TiNbCu (space group P4/nmm) by r2SCAN, from the optical spectrum → intraband plasma frequency 5.18 eV
B33 ZrAl by r2SCAN+rVV10, from the optical spectrum → intraband plasma frequency 4.48 eV
ordered Hf₀.₂Ti₀.₈Te₂ (space group No. 164) by r2SCAN+rVV10, from the optical spectrum → intraband plasma frequency 2.52 eV
Sc₅GeSe₅ (space group No. 12) by r2SCAN, from the optical spectrum → intraband plasma frequency 2.82 eV
ZrW₃N₄ (space group No. 221) by r2SCAN, from the optical spectrum → intraband plasma frequency 7.41 eV
Th₂GeBr₂ (space group No. 166) by r2SCAN, from the optical spectrum → intraband plasma frequency 2.99 eV
PrCr₂Si₂C (space group No. 123) by r2SCAN, from the optical spectrum → intraband plasma frequency 2.33 eV
MoRu₃ (space group No. 194) by r2SCAN, from the optical spectrum → intraband plasma frequency 6.08 eV
Co₂Ge (space group No. 62) by r2SCAN, from the optical spectrum → intraband plasma frequency 3.29 eV
Ti₃CoN (space group No. 63) by r2SCAN, from the optical spectrum → intraband plasma frequency 2.47 eV
Ca2ZnGa3 (space group P-6m2) by r2SCAN, from the optical spectrum → intraband plasma frequency 4.86 eV
La₄HfN₅ (space group No. 79) by r2SCAN, from the optical spectrum → intraband plasma frequency 2.74 eV